According to HSE06, Cs2CaMgAg2S4 in No. 21 has a ΔEf of -1.20 eV/atom.

According to rSCAN, CoRh3P4S4 in R3 (remark: doubtful: it includes the strain energy of another functional's geometry) has a ΔEf of -0.77 eV/atom.

According to SevenNet-0+D3(BJ) (machine-learned potential), Rb2ReF6 in No. 164 has a ΔEf of -2.49 eV/atom.

At the PET-MAD-S 1.6 (machine-learned potential) level, ZnSnGePAs in No. 1 shows a ΔEf of -0.07 eV/atom.

At the SCAN+rVV10 level, HgHfN2 in No. 156 shows a ΔEf of -0.71 eV/atom.

At the HSE06 level, Nb2TaMo in No. 225 shows a ΔEf of -0.05 eV/atom.

As measured, MgFe2O4 (Fd-3m) has a formation enthalpy of -349.9 kcal/mol (298 K). At the HSE06 level, inverse spinel MgFe2O4 in No. 74 shows a ΔEf of -2.09 eV/atom.

At the r2SCAN level, SrMnIn3 in No. 221 shows a ΔEf of -0.26 eV/atom.

According to r2SCAN+rVV10, TaRu4NiAl2 in No. 166 has a ΔEf of -0.52 eV/atom.

According to MACE-MPA-0 (machine-learned potential), Sc4PtNi2Ge in No. 166 has a ΔEf of -0.75 eV/atom.

According to PBEsol, Ba4Pd4Li3CdZn4 in No. 160 has a ΔEf of -0.38 eV/atom.

At the PBEsol level, PdNi2Ge4 in No. 166 shows a ΔEf of -0.33 eV/atom.